Computed values

Formula  Space group  Theory  Result
intermetallic Mn₂Ni₉In  P4/mmm  r2SCAN  volume 11.7 Å3/atom
intermetallic Sr₃PtSn₃  C2/m  r2SCAN  enthalpy of formation -0.84 eV/atom
Ti4Ir5Ga  P4/mmm  r2SCAN  number of 3d electrons per titanium atom in filled states 2.8; centroid of the occupied Ti 3d PDOS (EF = 0) -2.88 eV; number of 5d electrons per iridium atom in filled states 8.0; centroid of the occupied Ir 5d PDOS (EF = 0) -3.56 eV; number of 4s electrons per gallium atom in filled states 1.0; centroid of the occupied Ga 4s PDOS (EF = 0) -8.27 eV
Sc2PdGa9  P4/mmm  r2SCAN  interband imaginary permittivity ε″ at 0.5 eV 80; interband imaginary permittivity ε″ at 0.75 eV 71; interband imaginary permittivity ε″ at 1 eV 72; interband imaginary permittivity ε″ at 1.25 eV 57; interband imaginary permittivity ε″ at 1.5 eV 49; interband imaginary permittivity ε″ at 2 eV 36
Ca8Rh2Ir  Cm  r2SCAN  DOS at EF with SOC 0.47 per eV per atom; spin-orbit-corrected cohesive energy E_coh 3.29 eV/atom
Cs₅AgSb₂ (cesium silver antimonide)  R-3m  r2SCAN+rVV10  E_above_hull 0.0 meV per atom; crystal binding energy relative to isolated atoms 2.13 eV/atom; density ρ 4.72 g/cc; SOC-corrected formation energy -0.553 eV/atom
intermetallic ErNiAl₄  Cmcm  r2SCAN  unscreened plasma energy of the conduction electrons 4.42 eV; lowest unscreened intraband plasma energy over electric-field directions 2.88 eV; ħω of the lowest plasmon 15.97 eV; solar energy absorption of an opaque layer 38 %; visible transmittance T_vis at a film thickness of 10 nm 17 %; hyperbolic spectral bandwidth Δ(ħω) 0.00 eV
Ba2Ag4GeBi3  P-4m2  r2SCAN+rVV10  number of 5p electrons per barium atom in filled states 6.0; centroid of the occupied Ba 5p PDOS (EF = 0) -13.84 eV; number of 4d electrons per silver atom in filled states 9.8; centroid of the occupied Ag 4d PDOS (EF = 0) -4.90 eV; number of 4s electrons per germanium atom in filled states 1.8; centroid of the occupied Ge 4s PDOS (EF = 0) -7.94 eV
La₂AlSi₃ (lanthanum aluminum silicide)  Imm2  r2SCAN  interband imaginary permittivity ε″ at 0.5 eV 75; interband imaginary permittivity ε″ at 0.75 eV 37; interband imaginary permittivity ε″ at 1 eV 31; interband imaginary permittivity ε″ at 1.25 eV 25; interband imaginary permittivity ε″ at 1.5 eV 22; interband imaginary permittivity ε″ at 2 eV 16
C30H38S12  P-1  r2SCAN+rVV10  mean Bader charge on carbon atoms -0.10 e; mean Bader charge on hydrogen atoms 0.01 e; mean Bader charge on sulfur atoms 0.20 e
InAlS₂ (indium aluminum sulfide)  C2/m  r2SCAN+rVV10 shifted to the HSE06 gap  long-wavelength index of refraction 2.74; ion-clamped dielectric constant 7.53; refractive index at 589 nm 2.96; Δn(λ → ∞) 0.502; birefringence (λ = 589 nm) 0.527; direct absorption onset at α = 1 μm⁻¹ 1.55 eV
TlU₂O₆ (thallium uranium oxide)  Imma  HSE06  max. abs. magnetic moment per U atom (within atomic spheres) 0.89 Bohr magnetons
Ba₈BiP₄ (barium bismuth phosphide)  C2/m  r2SCAN+rVV10  C11 35.9 GPa; C12 15.3 GPa; C13 9.9 GPa; C22 33.2 GPa; C23 9.7 GPa; C33 25.0 GPa
intermetallic TiTa₄Mn₅  P4/mmm  r2SCAN  nearest-neighbour Ta–Mn distance 2.60 Å; nearest-neighbour Ti–Mn distance 2.62 Å
intermetallic Hf₅Mn₄Ag  P4/mmm  r2SCAN  total spin magnetic moment with spin-orbit coupling 5.21 μB per formula unit
MnFe₂SnN (manganese iron tin nitride)  P4/mmm  r2SCAN  plasma frequency ωp 3.74 eV; √⟨v_F²⟩ 4.05 ×10⁵ m/s; ρ0λ product 15.6 ×10⁻¹⁶ Ω m²; lowest plasma frequency ωp 3.43 eV; maximum Drude plasma frequency 4.30 eV; figure of merit ρλ along the optimal transport axis 11.4 ×10⁻¹⁶ Ω m²